DFT results

Within r2SCAN, monoclinic Au2AgCuIn2 (space group No. 5) is found to have an electronic density of states near the Fermi level (within about 0.2 eV) of 0.248 states/eV per atom, a ħω_p (directional average) of 6.476 eV and a product of resistivity and electron mean free path, averaged over directions of 13.54 10⁻¹⁶ Ω m². Within r2SCAN+SOC, hexagonal Ni3In2Sn (space group No. 191) is found to have an electronic density of states near the Fermi level (within about 0.2 eV) of 0.538 states/eV per atom. Within PBEsol, orthorhombic Sr2PdGe (space group No. 38) is found to have an electronic density of states near the Fermi level (within about 0.2 eV) of 0.598 states/eV per atom, a mean Fermi speed of 3.665 10⁵ m/s, a GH of 15.59 GPa, a polycrystalline Young's modulus (Hill) of 41.34 GPa, a ħω_p (directional average) of 3.116 eV and a product of resistivity and electron mean free path, averaged over directions of 23.50 10⁻¹⁶ Ω m². Within PBEsol, monoclinic In5N2AsSb2 (space group No. 8) is found to have an electronic density of states near the Fermi level (within about 0.2 eV) of 0.122 states/eV per atom, a GH of 24.77 GPa, a polycrystalline Young's modulus (Hill) of 65.98 GPa, a Voigt-Reuss-Hill Poisson ratio ν_VRH of 0.332, a polycrystalline longitudinal elastic wave velocity vl of 3.945 km/s and a speed of sound (shear waves, polycrystal) of 1.979 km/s.